Calculated properties

r²SCAN+U run on double perovskite WFeCa₂O₆ (P2₁/c), neutral iron monovacancy (V_{Fe}), Fe-rich finished: change of net moment = 4 μB
r²SCAN+U run on CoF2 (P42/mnm), neutral F vacancy, F-rich finished: change of net moment = 1 μB